At the r2SCAN+U level, MoO5P [#9] shows a magnetic moment per atom of 0.0 Bohr magnetons per atom.

At the r2SCAN+rVV10 level, rock salt EuS [#225] shows a magnetic moment per atom of 3.5 Bohr magnetons per atom. In experiments on it, the saturation moment per atom is 3.48 μB (NaCl type).

According to r²SCAN, B2La3Ni13 [#191] has a magnetic moment per atom of 0.0 Bohr magnetons per atom.

At the r²SCAN level, GdTiO3 [Pnma] shows a magnetic moment per atom of 1.2 Bohr magnetons per atom. Experimentally, it has a saturation moment per atom of 1.16 μB (at high field, magnetization).

According to r2SCAN+U, O13V6 [#69] has a magnetic moment per atom of 0.0 Bohr magnetons per atom.

At the r²SCAN level, AsCoO3ScSr2 [#129] shows a magnetic moment per atom of 0.1 Bohr magnetons per atom.

At the r²SCAN level, CoNbP [#62] shows a magnetic moment per atom of 0.3 Bohr magnetons per atom.

According to r²SCAN, PuS [#166] has a magnetic moment per atom of 0.0 Bohr magnetons per atom.